DFT results

| formula | symmetry | case | theory | remark | result |
|---|---|---|---|---|---|
| amorphous Ga-Zn oxide (Ga:Zn = 2:1) | - | O atom (of a hydroxyl; neighbours Ga at 1.99 Å (which has 5 O), Ga at 2.01 Å (5 O); H at 0.966 Å; 0.97 Å from the defect) at interstitial H (charge -1; as a hydroxyl; nearest metals Ga at 2.5 Å, Ga at 2.5 Å, Ga at 2.6 Å, Ga at 3.0 Å and Ga at 3.1 Å) | HSE06 ΔSCF on r2SCAN geometries | a learned potential made the glass; metals trap two of the electrons; includes a lasting rearrangement of the glass; without the cell's charged background, about 0.2 eV higher per unit of positive charge | core-level O 1s binding-energy shift (relative to its element's mean in the defect-free film) 0.48 eV |
| amorphous In-Ga-O with In:Ga = 3:1 | - | O atom (of those within 4 Å) whose 1s level changes most at an O vacancy (charge 0) | HSE06 ΔSCF on r2SCAN geometries | not checked against measurements; a learned potential made the glass; some sites may ionize in a larger cell; some sites aren't minima in HSE06; some sites include a lasting rearrangement of the glass | core-level O 1s binding-energy shift (relative to its element's mean in the defect-free film, mean over the 3 sites where it's bonded to 3 In and 1 Ga) 0.45 eV; core-level O 1s binding-energy shift (relative to its element's mean in the defect-free film, mean over the 5 sites where it's bonded to 4 In) 0.04 eV; core-level O 1s binding-energy shift (relative to its element's mean in the defect-free film, mean over the 3 sites where it's bonded to 1 In and 2 Ga) 0.14 eV |
| amorphous oxide with a metal composition of In:Ga:Zn = 1:2:1 | - | O atom (neighbours Ga at 1.81 Å (which has 4 O), Zn at 1.83 Å (3 O), Zn at 1.96 Å (4 O); 2.87 Å from the defect) at an O vacancy (charge +2; the missing O was bonded to 1 In, 1 Ga and 1 Zn; nearest metals Zn at 2.4 Å, Ga at 2.8 Å, In at 2.9 Å, Ga at 3.1 Å and Ga at 3.2 Å) | LAK ΔSCF on r2SCAN geometries | not checked against measurements; a learned potential made the glass; without the cell's charged background, about 0.2 eV higher per unit of positive charge | core-level O 1s binding-energy shift (relative to its element's mean in the defect-free film) 0.46 eV |
| amorphous Si₂N₂O terminated with 1.7 NH₂, 3.4 OH and 3.4 NH per nm² | - | O atom (bonded to H and C; donating an H bond to O) of intact adsorbed hexafluoroacetylacetone (enol), coverage 0.85 per nm² | HSE06 ΔSCF on r2SCAN+rVV10 geometries | not checked against measurements; one small patch, and a learned potential made the glass; the surface is metastable, as it has a lower form; at best metastable, as a reacted form is lower | core-level O 1s binding-energy shift (relative to O bonded to H and C in gaseous Hhfac) -2.59 eV |
| clean (101̄0) surface of AlN | - | O atom (bonded to C, and to Al of the surface; O-C 1.19 Å, O-surface Al 1.97 Å) of intact adsorbed CoCp(CO)2, coverage 1.08 per nm² | HSE06 ΔSCF on r2SCAN+rVV10 geometries | not checked against measurements | core-level O 1s binding-energy shift (relative to O bonded to C in gaseous CoCp(CO)2) -0.58 eV |
| bixbyite In₂O₃ | - | C_O-W_In, charge +1, on the In site with 6 O at 2.13 to 2.23 Å, atom: O with 1 W at 1.94 Å and 3 In at 2.26 to 2.39 Å, 1.9 Å from the defect | PBEsol ΔSCF on r2SCAN geometries | such values missed their lab check | core-level O 1s binding-energy shift (relative to the perfect crystal) 0.90 eV |
| amorphous HfO₂ sandwiched between Ti₃AlC(001) electrodes | - | O atom (bonded to 3 Hf at 1.99 to 2.04 Å; 2.5 Å from the defect's centre; 4.7 Å into the amorphous HfO2 from the electrode's outer plane) at an O vacancy (3.8 Å into the amorphous HfO2 from the electrode's outer plane) in a stack | LAK ΔSCF on r2SCAN geometries | atoms' shifts narrowly missed their lab check; one small model of the interface; the stack's own moments are left out; the shift's zero is unsure by a few tenths of an eV | core-level O 1s binding-energy shift (relative to the mean line 3 to 5.5 Å from the metal in the amorphous HfO2 without the defect) -0.26 eV |
| amorphous Al2O3 on amorphous InGa3Zn2O8 | - | O atom (bonded to 3 Al at 1.77 to 1.84 Å; 3.1 Å from the defect's centre; 3.4 Å into the amorphous Al2O3 from the interface) at an O vacancy (charge 0; 1.2 Å into the amorphous Al2O3 from the interface) in a stack | r2SCAN ΔSCF on HSE06 geometries | atoms' shifts narrowly missed their lab check; one small model of the interface; includes a wider rearrangement of the stack; atoms move off their sites | core-level O 1s binding-energy shift (relative to the mean line inside the amorphous Al2O3 without the defect) 0.05 eV |
| amorphous oxide with a metal composition of In:Ga:Zn = 1:4:1 | - | O atom (of a hydroxyl; neighbours Ga at 1.96 Å (which has 6 O), Zn at 2.01 Å (4 O), Ga at 2.13 Å (5 O); H at 0.983 Å; 0.98 Å from the defect) at interstitial H (charge -1; as a hydroxyl; nearest metals Zn at 2.4 Å, Ga at 2.4 Å, Ga at 2.4 Å, Ga at 2.5 Å and Ga at 2.7 Å) | r2SCAN ΔSCF | a learned potential made the glass; metals trap two of the electrons, and in HSE06 such forms are almost never as stable as charge +1; includes a lasting rearrangement of the glass; without the cell's charged background, about 0.2 eV higher per unit of positive charge | core-level O 1s binding-energy shift (relative to its element's mean in the defect-free film) 0.77 eV |
| a-SiO₂ on a-InGaZnO₄ | - | O atom (bonded to 1 H at 1.02 Å, 1 Si at 1.67 Å and 1 In at 2.20 Å; bonded to the added H; 1.7 Å into the amorphous SiO2 from the interface) at an O vacancy with added H (charge +1; 1.3 Å into the amorphous SiO2 from the interface) in a stack | PBEsol ΔSCF on HSE06 geometries | atoms' shifts narrowly missed their lab check; one small model of the interface; includes a wider rearrangement of the stack; atoms move off their sites; the passivant doesn't stay bonded at the defect; a lower structure may be missing | core-level O 1s binding-energy shift (relative to the same atom without the defect) 1.30 eV; initial-state part of the O 1s shift (relative to the same atom without the defect) 0.79 eV; final-state (screening) part of the O 1s shift (relative to the same atom without the defect) 0.51 eV |
| model 2 of the SiO₂/Si(111) interface | - | O atom (bonded to 2 Si at 1.61 to 1.66 Å with an angle of 140°; 3.8 Å from the defect's centre; at the interface) at a Si dangling bond (backed by three Si, a centre of the Pb family) (charge 0; spin moment 1 μB; 1.6 Å into the Si from the interface) in a stack | PBEsol ΔSCF on HSE06 geometries | atoms' shifts narrowly missed their lab check; one small model of the interface; the mean of any spin-split line | core-level O 1s binding-energy shift (relative to the same atom without the defect) -0.01 eV |
| amorphous oxide with a metal composition of In:Ga:Zn = 10:1:1 | - | O atom (neighbours In at 2.05 Å (which has 6 O), In at 2.10 Å (5 O), In at 2.10 Å (5 O); 2.07 Å from the defect) at an O vacancy (charge +2; the missing O was bonded to 3 In; nearest metals In at 1.8 Å, In at 2.4 Å, In at 2.5 Å, In at 3.2 Å and In at 3.3 Å) | r2SCAN ΔSCF | not checked against measurements; a learned potential made the glass; without the cell's charged background, about 0.2 eV higher per unit of positive charge | core-level O 1s binding-energy shift (relative to its element's mean in the defect-free film) 0.45 eV |
| amorphous oxide with a metal composition of In:Ga:Zn = 2:3:1 | - | O atom (of a hydroxyl; neighbours Zn at 1.94 Å (which has 5 O), In at 2.05 Å (6 O), In at 2.52 Å (6 O); H at 1.004 Å; 1.0 Å from the defect) at interstitial H (charge -1; as a hydroxyl; nearest metals Ga at 2.3 Å, Zn at 2.5 Å, In at 2.6 Å, Ga at 3.1 Å and In at 3.1 Å) | HSE06 ΔSCF on r2SCAN geometries | a learned potential made the glass; metals trap two of the electrons, and in HSE06 such forms are almost never as stable as charge +1; includes a lasting rearrangement of the glass; without the cell's charged background, about 0.2 eV higher per unit of positive charge | core-level O 1s binding-energy shift (relative to its element's mean in the defect-free film) 1.09 eV |
| amorphous Al2O3 between Mo(110) electrodes with 6.2 more O per nm² | - | O atom (bonded to 4 Al at 1.84 to 2.08 Å; 2.5 Å from the defect's centre; 4.4 Å into the amorphous Al2O3 from the electrode's outer plane) at an O vacancy (3.7 Å into the amorphous Al2O3 from the electrode's outer plane) in a stack | r2SCAN ΔSCF | atoms' shifts narrowly missed their lab check; one small model of the interface; the stack has a lower, rebuilt form; the shift's zero is unsure by a few tenths of an eV | core-level O 1s binding-energy shift (relative to the mean line 3 to 5.5 Å from the metal in the amorphous Al2O3 without the defect) 1.23 eV |
| amorphous Al2O3 on amorphous SiO2 | - | O atom (bonded to 1 Si at 1.69 Å and 2 Al at 1.87 to 1.88 Å; 2.8 Å from the defect's centre; 0.1 Å into the amorphous SiO2 from the interface) at an O vacancy with added 2 H (charge +2; 1.8 Å into the amorphous Al2O3 from the interface) in a stack | PBEsol ΔSCF on HSE06 geometries | atoms' shifts narrowly missed their lab check; one small model of the interface; includes a wider rearrangement of the stack; includes this model's interface dipole | core-level O 1s binding-energy shift (relative to the mean line inside the amorphous Al2O3 without the defect) 1.91 eV; initial-state part of the O 1s shift (relative to the mean line inside the amorphous Al2O3 without the defect) 1.76 eV; final-state (screening) part of the O 1s shift (relative to the mean line inside the amorphous Al2O3 without the defect) 0.15 eV |
| h-BN | P63/mmc | N on B's site next to O on N's site, at the measured lattice, charge +1, atom: O with 2 B at 1.38 Å, part of the defect | PBEsol ΔSCF on r2SCAN geometries | such values missed their lab check | core-level O 1s binding-energy shift (relative to O on N's site at charge +1) -3.13 eV |
| amorphous Ga-Zn-O with Ga:Zn = 1:5 | - | O atom (of a hydroxyl; neighbours Zn at 2.03 Å (which has 4 O), Zn at 2.07 Å (5 O), Zn at 2.24 Å (4 O); H at 0.993 Å; 0.99 Å from the defect) at interstitial H (charge -1; as a hydroxyl; nearest metals Zn at 2.2 Å, Zn at 2.3 Å, Zn at 2.3 Å, Zn at 2.4 Å and Zn at 2.5 Å) | r2SCAN ΔSCF | a learned potential made the glass; it may ionize in a larger cell; metals trap two of the electrons, and in HSE06 such forms are almost never as stable as charge +1; without the cell's charged background, about 0.2 eV higher per unit of positive charge | core-level O 1s binding-energy shift (relative to its element's mean in the defect-free film) 0.74 eV |
| Hf₀.₅Zr₀.₅O₂/SiO₂ bilayer on (001) silicon | - | O atom (bonded to 1 Zr at 2.07 Å and 2 Hf at 2.17 to 2.19 Å; 4.1 Å from the defect's centre; 4.3 Å into the amorphous Hf0.5Zr0.5O2 from the SiO2/Hf0.5Zr0.5O2 interface nearest the channel's upper face) at interstitial H (charge -1; 4.7 Å into the amorphous Hf0.5Zr0.5O2 from the SiO2/Hf0.5Zr0.5O2 interface nearest the channel's lower face) in a stack | r2SCAN ΔSCF on HSE06 geometries | atoms' shifts narrowly missed their lab check; one small model of the interface; without the defect, a final state kept from drawing electrons into an empty level | core-level O 1s binding-energy shift (relative to the same atom without the defect) -0.14 eV |
| bare Ir(111) | - | O atom (in CO; bonded to C) of reacted Co(CO)3(NO) (split into C2CoNO3 (on Ir) and CO (on Ir)), coverage 0.98 per nm² | PBEsol ΔSCF on r2SCAN+rVV10 geometries | not checked against measurements; other products may be lower | core-level O 1s binding-energy shift (relative to O bonded to C in gaseous Co(CO)3(NO), after adding the adsorbate-free surface's work function) -2.32 eV |
| amorphous oxide with a metal composition of In:Ga:Zn = 3:2:1 | - | O atom (neighbours Ga at 1.84 Å (which has 4 O), In at 2.11 Å (6 O), In at 2.14 Å (5 O); 2.73 Å from the defect) at an O vacancy (charge 0; the missing O was bonded to 1 In and 2 Ga; nearest metals In at 1.7 Å, Ga at 1.8 Å, Ga at 2.6 Å, Ga at 3.1 Å and In at 3.8 Å) | LAK ΔSCF on r2SCAN geometries | not checked against measurements; a learned potential made the glass | core-level O 1s binding-energy shift (relative to its element's mean in the defect-free film) 0.02 eV |
| amorphous HfO2 on amorphous In2O3 | - | O atom (bonded to 1 H at 1.02 Å and 3 In at 2.17 to 2.26 Å; bonded to the added H; 3.4 Å into the amorphous In2O3 from the interface) at an O vacancy with added 2 H (charge +4; 5.2 Å into the amorphous In2O3 from the interface) in a stack | r2SCAN ΔSCF on HSE06 geometries | atoms' shifts narrowly missed their lab check; one small model of the interface; includes a wider rearrangement of the stack; an unsure alignment; the passivant doesn't stay bonded at the defect | core-level O 1s binding-energy shift (relative to the same atom without the defect) 2.08 eV |
| amorphous Al₂O₃ film with TiN(001) top and bottom electrodes and 5.2 × 10¹⁴ cm⁻² of extra oxygen | - | O atom (bonded to 1 Ti at 1.85 Å and 2 Al at 1.98 to 2.00 Å; bonded to the added Ti; 3.9 Å into the amorphous Al2O3 from the electrode's outer plane) at Ti on Al's site (2.2 Å into the amorphous Al2O3 from the electrode's outer plane) in a stack | PBEsol ΔSCF on r2SCAN geometries | atoms' shifts narrowly missed their lab check; one small model of the interface; the stack has a lower, rebuilt form; the shift's zero is unsure by a few tenths of an eV | core-level O 1s binding-energy shift (relative to the mean line 3 to 5.5 Å from the metal in the amorphous Al2O3 without the defect) -0.51 eV; initial-state part of the O 1s shift (relative to the mean line 3 to 5.5 Å from the metal in the amorphous Al2O3 without the defect) 0.64 eV; final-state (screening) part of the O 1s shift (relative to the mean line 3 to 5.5 Å from the metal in the amorphous Al2O3 without the defect) -1.15 eV |
| am-Ta₂O₅ with a surface OH concentration of 4.7 per nm² | - | O atom (in C8H20N2OTa; bonded to H and Ta) of the adsorbed product of the step O-Ta(NtBu)(NEt2)2* + H2O → O-Ta(NtBu)(NEt2)(OH)* + HNEt2 (earlier: Ta(NtBu)(NEt2)3 binds at O-H and loses NEt2 as HNEt2), coverage 0.79 per nm² | PBEsol ΔSCF on r2SCAN+rVV10 geometries | not checked against measurements; one small patch, and a learned potential made the glass; the surface is metastable, as it has a lower form; the product may have lower forms | core-level O 1s binding-energy shift (relative to O bonded to 2 H in gaseous H2O) -2.95 eV |
| W(110)/a-Al₂O₃/W(110) MIM structure with 6.2 added oxygen atoms per nm² | - | O atom (bonded to 3 Al at 1.75 to 1.80 Å; 2.4 Å from the defect's centre; 3.4 Å into the amorphous Al2O3 from the electrode's outer plane) at F on O's site (1.8 Å into the amorphous Al2O3 from the electrode's outer plane) in a stack | PBEsol ΔSCF on r2SCAN geometries | atoms' shifts narrowly missed their lab check; one small model of the interface; the stack has a lower, rebuilt form; includes a wider rearrangement of the stack; atoms move off their sites | core-level O 1s binding-energy shift (relative to the same atom without the defect) -0.41 eV; initial-state part of the O 1s shift (relative to the same atom without the defect) -0.51 eV; final-state (screening) part of the O 1s shift (relative to the same atom without the defect) 0.10 eV |